First-principles data

PBEsol+D3 predicts that SrCaHgAs₂(010) [Cmc2₁] (thickness t = 17.0 Å) (remark: doubtful: it includes the strain energy of another functional's geometry) has a surface energy of 1.03 J/m².
PBEsol predicts that Ni₄In₆BiSb [Amm2] has a bulk modulus of 94 GPa.
PBEsol gives a neutral P-on-Be antisite (P_Be) in NaBeP [P6₃/mmc] (54-atom supercell) a calculated widest gap near the Fermi level of 1.001 eV and a calculated gap between filled and empty levels of 0.000 eV.
HSE06 gives La₂O(110) [P4/mmm] (thickness t = 10.2 Å) (remark: doubtful: it includes the strain energy of another functional's geometry) a surface energy of 0.63 J/m².
MS-PBEl gives Nb₂RhAu₂(110) [Immm] (thickness t = 9.3 Å) a calculated band gap of 0.00 eV.
Experiment gives SrH4N2 (I41/amd) a formation enthalpy of -83.2 kcal/mol (298 K). LDA predicts that SrH₄N₂ [I4₁/amd] (remark: doubtful: it includes the strain energy of another functional's geometry) has a formation energy of -0.90 eV per atom.
AM05 gives a neutral Sn vacancy (V_Sn) in Sr₂PbSnO₆ [P2₁/c] (40-atom supercell) (remark: doubtful: the moment doesn't fit the electron count, so bands are partly filled on this k-mesh) a net spin moment of the cell of 1.724 μB and a largest spin moment on one atom of 0.203 μB.
r2SCAN predicts that a neutral Mg-on-Ga antisite (Mg_Ga) (4-fold site) in MgZnGa₄O₈ [C2/m] (28-atom supercell) has a net spin moment of the cell of 1 μB and a largest spin moment on one atom of 0.209 μB.
PBEsol gives Y₃Sc₂Sb₃ [P6₃/mcm] a density of states within about 0.4 eV of the Fermi level of 0.819 states/eV per atom, a shear modulus (Hill average) of 45.63 GPa, a Young's modulus (Hill average) of 114.1 GPa, an elastic constant C11 of 147.9 GPa, an elastic constant C12 of 64.67 GPa and an elastic constant C13 of 28.42 GPa.
PBEsol predicts that Ni₂CuAuTe₈ [C2/m] has a density of states within about 0.4 eV of the Fermi level of 0.566 states/eV per atom and an energy of mixing from NiAuTe4 and NiCuTe4 in the P2/m structure of 1.519 meV/atom.
r2SCAN+D3(BJ) predicts that Li replacing Ta (Li_Ta) (site 2 of 2) in 6R-TaS₂ (1-in-8 replacement) has a density of states within about 0.4 eV of the Fermi level of 0.441 states/eV per atom.
GAM predicts that Hf₃ZrP₃O [Imma] has a calculated band gap of 0.00 eV.
r2SCAN+rVV10 predicts that C substituting for N (site 7 of 7) in Ga4Al3N7 [R3m] (14.3% C) (remark: doubtful) has a calculated widest gap near the Fermi level of 1.213 eV.
HSE06 predicts that Na4H4ClF7 [Cm] has a density of 2.202 g/cm³, a mean distance to the nearest neighbour of 1.454 Å, a lattice constant a of 9.656 Å, a lattice constant b of 7.068 Å, a lattice constant c of 7.413 Å and a β of the conventional cell of 128.0 °.
r2SCAN+rVV10 gives a 2D sheet of TlHCl₂ [P2₁/m] (2 layers thick) an ionization potential of 7.03 eV.
HSE06 predicts that MnFeAl₂ [Cmcm] has a calculated band gap of 0.00 eV.
PBEsol gives Hf₂CSi [P6₃/mmc] a formation energy of -0.86 eV per atom.
r2SCAN predicts that Be replacing N (Be_N) in CN [Pnnm] (6.25% Be doping) has a net spin moment of the cell of 1 μB and a largest spin moment on one atom of 0.191 μB.
r2SCAN predicts that a neutral Ga-on-Al antisite (Ga_Al) in Y₈GaAl₂ [P-1] (33-atom supercell) has a mean outward shift of the defect site's first shell of neighbours of -0.013 Å and a largest shift of a host atom of 0.091 Å.
HSE06 predicts that In₂Sn₇ [P-31m] (remark: doubtful: it includes the strain energy of another functional's geometry) has a formation energy of 0.13 eV per atom.
PBEsol predicts that a neutral H interstitial defect (Hᵢ) in CdSb₂O₆ [P-31m] (27-atom supercell, elemental reference states) has a formation energy of -0.05 eV.
r2SCAN predicts that Hf₃Cu₆Ga₅ [C2/m] has a density of states within about 0.4 eV of the Fermi level of 0.370 states/eV per atom.
HSE06 predicts that Al replacing Fe (Al_Fe) in Cs₄FeO₃ [P-1] (1-in-4 replacement) has a lattice constant a of 7.086 Å, a lattice constant b of 7.211 Å, a lattice constant c of 10.21 Å, a mean distance from the doped site to its 3 nearest neighbours of 1.734 Å and a change in volume per atom of 2.396 %.
PBEsol gives Sc₂In₃AlN₆ [P31m] (remark: doubtful) an extinction coefficient at 589 nm of 0.217.
SevenNet-l3i5+D3(BJ) (machine-learned potential) predicts that LiLa₂NbO₆(010) [P2₁/c] (thickness t = 11.5 Å) has a surface energy of 1.24 J/m².
r2SCAN gives a neutral Ge vacancy (V_Ge) (next to 1 Ge and 3 Si) in SnGeSi₄ [P3m1] (36-atom supercell) a density of states within about 0.4 eV of the Fermi level of 0.159 states/eV per atom.
BEEF-vdW predicts that Au₄In₃Sb₃(11-20) [P3m1] (thickness t = 4.6 Å) has a calculated band gap of 0.00 eV.
PET-MAD-S 1.6 (machine-learned potential) gives In₃Al₂P₃Sb₂ [Cm] a bulk modulus of 59 GPa.
HSE06 predicts that La₂YIn₃Te₆ [C2/m] has a volume of 36.3 Å³ per atom.
PBEsol predicts that a (110)-oriented film of ScAuZnAl (slab thickness of about 9 Å) has a density of states within about 0.2 eV of the Fermi level of 0.460 states/eV per atom.
r2SCAN gives La₂YLuO₆ [R3] a formation energy of -3.78 eV per atom.
LDA predicts that CdZnSi₂As₄ [I-4] has an elastic constant C33 of 102.3 GPa, an elastic constant C44 of 51.54 GPa, a Poisson's ratio (Hill average) of 0.278, a longitudinal speed of sound in a polycrystal of 5.033 km/s, a transverse speed of sound in a polycrystal of 2.789 km/s and an elastic Debye temperature of 328.7 K.